Computed values

RbKTiCl6 (#216), +0.5% uniaxial strain along [001]
functional: PET-OMAD-S (machine-learned potential)
E(ε) − E(0): 0.032 meV/atom
uniaxial stress (+ tensile, − compressive): 0.074 GPa